First-principles data

[TM] RhCuAl2 (space group P63mc): volume per atom = 14.1 A^3/atom
[MACE-MPA-0+D3(BJ) (machine-learned potential)] As4In2MgSn (space group I-42m), at 2 GPa: frequency of the lowest Γ-point optical mode (negative values denote imaginary frequencies) = 42.82 cm-1